compound & symmetry & functional & remark & result \\
\hline
ZrIr$_5$P & P4/mmm & r2SCAN meta-GGA & metallic, and in good metals electrons carry most of the heat & Wiedemann–Franz estimate of the electron thermal conductivity in PBEsol at 300 K 59 W/m-K; B/G 2.02; speed of sound (longitudinal) 5.31 km/s; transverse elastic wave velocity v$_t$ 2.90 km/s; Debye velocity 3.24 km/s; Debye temperature 390 K; lower limit of lattice thermal conductivity 1.0 W/m-K \\
BaSrPdAg & Amm2 & r2SCAN meta-GGA & metallic, and in good metals electrons carry most of the heat & electronic thermal conductivity LσT at 300 K (Wiedemann–Franz) 39 W/m-K; B/G 2.03; speed of sound (longitudinal) 3.01 km/s; transverse elastic wave velocity v$_t$ 1.64 km/s; Debye velocity 1.83 km/s; Debye temperature 173 K; lower limit of lattice thermal conductivity 0.35 W/m-K \\